YCo5 on 4H-SiC(0001) was studied in r2SCAN with HSE06 band edges (remark: this method failed its lab check), where its electron barrier equals 1.40 eV and its hole barrier equals 1.74 eV. Within r2SCAN with HSE06 band edges, RhSn on ZnS(110) (remark: this method failed its lab check) is found to have an electron barrier of 1.73 eV and a hole barrier of 1.63 eV.